DFT results

Task: estimate the DFT (r2SCAN) result for cubic Al₃Ge in Pm3̄m, no. 221.
Answer: real permittivity ε′ at 633 nm -65 and imaginary part of the dielectric constant at a wavelength of 633 nm 23